monoclinic hafnium(IV) oxide, La-H pair (La(Hf)–H(i)), net spin 0 μB at charge 0 and 1 μB at charge -1 by DD-r2SCAN (remark: one charge is never the lowest (negative U)) -> (0/-1) level relative to the valence band maximum 6.10 eV, (0/-1) level's depth below the conduction band minimum 0.48 eV